Q: What does DFT (r2SCAN) give for Al2GeSe [Pna21]?
A: The heat of formation is -0.43 eV atom⁻¹.

In experiments on GaSe (phase not stated), the formation enthalpy is -38 kcal/mol (298 K).
Q: What does HSE06+D3 give for 3R-GaSe?
A: The heat of formation is -0.67 eV atom⁻¹.

Experimentally, VP (P63/mmc) has a formation enthalpy of -255.2 kJ/mol, or -1.322 eV/atom (298 K, relative to red phosphorus).
Task: estimate the DFT (r2SCAN) result for NiAs-type VP [P63/mmc].
Answer: heat of formation -0.92 eV atom⁻¹

Task: estimate the hybrid DFT (HSE06) result for RuIr2Te6 [C2/m].
Answer: heat of formation -0.47 eV atom⁻¹

Q: What does DFT (r2SCAN) give for RhCd2Pb [Fm-3m]?
A: The heat of formation is 0.17 eV atom⁻¹.

Q: What does r2SCAN+rVV10 give for CuMgInTe3 [I-42d]?
A: The heat of formation is -0.55 eV atom⁻¹.

Q: What does r2SCAN+U give for TiV(PO4)2 [R3]?
A: The heat of formation is -2.72 eV atom⁻¹.

Q: What does DFT (r2SCAN) give for Ru5Si3 [Pbam]?
A: The heat of formation is -0.46 eV atom⁻¹.